Computed values

compound; space group; case; theory; remark; result
(110) MgTiTa surface; P4/nmm, No. 129; 4.6 Å film; r²SCAN+SOC; -; density of states within about 0.2 eV of the Fermi level 1.521 states/eV per atom
Y2SiSe; I4_1/amd, No. 141; -; DFT-r2SCAN; -; density of states within about 0.2 eV of the Fermi level 0.141 states/eV per atom
Ta3Ru4Al; R-3m; (11-20) surface, 10.9 Å film; r²SCAN+rVV10; -; density of states within about 0.2 eV of the Fermi level 0.471 states/eV per atom
(110) Fe3CoPt4 surface; P4/mmm, No. 123; 5.7 Å film; DFT-r2SCAN; -; "density of states within about 0.2 eV of the Fermi level 0.667 states/eV per atom; spin polarisation near the Fermi level -57.19 %; largest spin moment on one atom 3.504 μB"
(11-20) SrLaIr2Ga2 surface; P-3m1, No. 164; 4.3 Å film; HSEsol; doubtful; density of states within about 0.2 eV of the Fermi level 0.537 states/eV per atom
L12 TiIr3; Pm-3m; (111) surface, 8.9 Å film; optB88-vdW; -; density of states within about 0.2 eV of the Fermi level 1.185 states/eV per atom
(010) Y6RuRh5 surface; Cmmm, No. 65; 7.2 Å film; r²SCAN+SOC; -; density of states within about 0.2 eV of the Fermi level 0.630 states/eV per atom
CaNi4Sb2; P42/mnm; (100) surface, 7.5 Å film; DFT (LDA); -; density of states within about 0.2 eV of the Fermi level 0.970 states/eV per atom